Calculated properties

## Sc3Te2S (space group C2/m)
r2SCAN+rVV10 results
ΔHf: -1.58 eV per atom

## ordered In0.25Ga0.75N (space group Cm)
r2SCAN results
ΔHf: -0.46 eV per atom

## Mg15SnGe8Si8N32 (space group P1)
r2SCANh results
ΔHf: -0.92 eV per atom

## LaFeRhSi2 (space group P4/nmm), without spin polarization
r2SCAN results
ΔHf: -0.78 eV per atom